Computed values

amorphous Al2O3 with 7.2 OH per nm², surface Al atom (bonded to 5 O, and to O of the adsorbate; 1.9 Å below the adsorbate-free surface's top heavy atom) beside intact adsorbed tBuCOOH, coverage 0.90 per nm² by PBEsol ΔSCF on r2SCAN+rVV10 geometries (remark: one small patch, and a learned potential made the glass; the surface is metastable, as it has a lower form) → XPS chemical shift of Al 2p3/2 from the substrate component 0.77 eV